Compound & Symmetry & System & Theory & Remark & Result \\
\hline
tetragonal lithium iron copper oxide Li2FeCuO4 & I-4m2, No. 119 & -1% strain applied along the [001] axis & DFT (PBEsol) & - & a 4.043 Å; c lattice constant 8.201 Å; mass density 4.887 g/cm^3; mean distance to the closest neighbouring atom 1.938 Å; minimum first-shell distance around Fe 1.832 Å; first-shell Fe bond distance (max.) 2.023 Å \\
In2GaAs3 & P3m1 & - & revTPSS & - & atomic volume 27 A^3/atom \\
rhombohedral sodium titanium chloride Na2Ti3Cl8 & R3m, No. 160 & - & DFT (PBEsol) & doubtful & electron effective mass 3.62 m_e \\
ZnHgSeTe & P3m1 & - & SevenNet-0 (machine-learned potential) & - & atomic volume 30 A^3/atom \\
monoclinic CoMnOS & Cm, No. 8 & -2% strain applied along the [010] axis & DFT (PBE) & - & atomic volume 14 A^3/atom \\
rhombohedral ordered MnS0.5Te0.5 & R3m, No. 160 & sheared by +2.25% between the [0001] and [11-20] axes & DFT (PBE) & - & density of states N(E) averaged over approximately E_F ± 0.2 eV 0.533 states/eV per atom; Fermi velocity averaged over the Fermi surface 1.782 10⁵ m/s; spin polarization P close to the Fermi level -48.68 %; largest atomic spin magnetic moment 4.346 μ_B; elastic strain energy 0.398 meV per atom; tangential stress 0.248 GPa \\
trigonal lead germanide Pb3Ge5 & P3m1, No. 156 & - & DFT (PBEsol) & - & atomic volume 28 A^3/atom \\
monoclinic GeCO4 & Cc, No. 9 & in the SnCO4 lattice & HSE06@PBE & - & calculated bandgap 4.4 eV \\